formula & symmetry & system & method & electronic density of states near the Fermi level (within about 0.4 eV) [states/eV per atom] \\
\hline
Sc4Ru2NiGa & R-3m & Al substituting for Ga, 1 in 4 & r2SCAN meta-GGA & 0.495 \\